Calculated properties

compound	system	method	remark	greatest depth of the H (below the host's highest atom, negative above it) [Å]	closest approach of the projectile to any F atom [Å]	closest approach of the projectile to any Si atom [Å]	greatest recoil energy of any of the slab's Si atoms [eV]	greatest recoil energy of any of the slab's F atoms [eV]
Si(100)-(2×1):F with one F per dimer Si atom	one impact of a neutral 5 eV H atom, incident along the normal, on a line that passes 1.31 Å from Si 2.5 Å below the top and 0.63 Å from Si 3.9 Å below the top, slab at 0 K	r²SCAN molecular dynamics	one trajectory, not a mean	2.87	1.93	1.02	0.73	0.01